Cu2HgO3 [C2/c] by DFT (r2SCAN) -> V/N 12.2 A^3/atom
DyPtAu [Pnma] by DFT (r2SCAN) -> density 15.12 g/cc, ΔE vs. competing phases 27 meV atom⁻¹, density of states at the Fermi energy 0.36 per eV per atom